PET-OMat-S (machine-learned potential) gives neutral Co_Pd (site 1 of 2) in RuCoPd₂Si₈ (P2/m) (24-atom cell, from the pure elements) (remark: doubtful: it relaxed to a cell whose proportions differ from the given one's by over 8%) an E_form of -0.04 eV.

vdW-DF gives a 2D sheet of MnBi₂Se₂Te₂ (R3m) (1 layer) (remark: doubtful) a CBM depth below vacuum of 3.70 eV.

rev-vdW-DF2 predicts that a sheet of CoI2 (P-3m1) (1 layer) has a total magnetic moment per atom of 0.33 μB/atom.

MS2 gives Sr₂ZrRuO₆ (I4/m) an electronic DOS in a window of about ±0.4 eV centered on the Fermi energy of 0.251 states/eV per atom, a spin polarization P close to the Fermi level of -97.37 % and a largest local magnetic moment (spin contribution) of 1.417 μB.

rev-vdW-DF2 gives a SiGe(001) slab (Pnma) (10.3 Å film, hydrogen-capped) an ionization energy of 4.55 eV.

SevenNet-l3i5 (machine-learned potential) predicts that ScNbC2 (R-3m) has a mean atomic volume of 11.9 Å^3/atom.

DFT-PBEsol predicts that Zn substituting for Si (site 1 of 2) in TiNiSi2 (Pmm2) (1 in 16) (remark: doubtful: it includes the strain energy of another functional's geometry) has a substitutional energy of 0.16 eV.

MACE-MPA-0 (machine-learned potential) gives GaAlN₂ (Pmn2₁) a mean atomic volume of 11.2 Å^3/atom.